Calculated properties

Calculations on the band of the antisymmetric Ti-O stretch of OH bonded to three Ti (8 modes per cell) on TiN(111) with 1 ML O in the next-layer N positions and H on one third of the O (cell covering 0.9 square nanometres) with r2SCAN+rVV10 (remark: such values missed their lab check in r2SCAN+rVV10; an idealized termination) yield an ω$_{harm}$ (lowest mode of the band) of 348 cm-1 and a ν̃_harm of the band's highest-wavenumber component of 356 cm-1.
With LAK on r2SCAN geometries, we obtain for bulk InP (F-43m) in which 3.12% of the phosphorus sites are occupied by tin (impurity density 6.1×10²⁰ cm⁻³) (periodic doping, neutral charge state, lattice vectors held at pristine r2SCAN+rVV10 values, SOC off) (remark: not checked against measurements; its carriers are neither clearly free nor bound; the valence band edge is ill-defined) a computed average position of the spin-majority impurity-derived gap band with respect to the valence band top of 0.11 eV, a computed bottom of the majority-spin impurity band in the band gap, measured from the valence band maximum of -0.01 eV, a computed in-gap impurity band (IB) upper edge for majority spin (VBM = 0) of 0.27 eV, a majority-spin in-gap impurity band (IB) filling factor of 98 %, a Sn character of the majority-spin in-gap impurity band of 23 % and a fraction of the majority-spin in-gap impurity band localized on the nearest neighbors of Sn of 18 %.